Computed values

Al3SiCP2N (Cm, no. 8) by HSE06 => energy relative to the Pm ordering with 62% unlike pairs 166.7 meV atom⁻¹